Calculated properties

Q: What does r²SCAN+D3(BJ) give for C4H12Cl2PtS2 [P2_1/c, #14]?
A: The CBM effective mass is 1.30 m0.

Task: estimate the GW (G0W0@HSE06) result for Ta2O5 [C2/m, #12] (uniaxial strain ∥ [001]: +1.6%).
Answer: calculated E_gap 5.60 eV
As measured, unstrained Ta2O5 (phase not stated) has a band gap of 4.2 eV (300 K).

Task: estimate the rev-vdW-DF2 result for Zr2SnSSe5 [Cm] (+0.8% biaxial strain in the (001) plane).
Answer: calculated E_gap 0.00 eV

Task: estimate the PET-MAD-S 1.6 (machine-learned potential) result for PdSi [P63/mmc] (at 3 GPa).
Answer: GH 48.91 GPa, E_Hill 133.1 GPa, ΔH relative to Pnma 161.6 meV/atom and Poisson's ratio (Voigt–Reuss–Hill average) 0.360

Q: What does PET-OMat-S+D3(BJ) (machine-learned potential) give for Rb3K2LiAs2 [R-3m, #166] (remark: without LO-TO splitting)?
A: The highest-frequency Γ mode without LO–TO splitting is 485 cm⁻¹.

Q: What does SG4 give for CuIn6Sb2 [P-62m]?
A: The E_f is 0.03 eV per atom.

Task: estimate the r²SCAN+D3(BJ) result for BTe [P-3m1, #164].
Answer: median optical transition energy 4.936 eV

Q: What does PBEsol+SOC give for CoPt4Ni2Cu [P4mm, #99]?
A: The magnetization M is 0.52 μB per atom.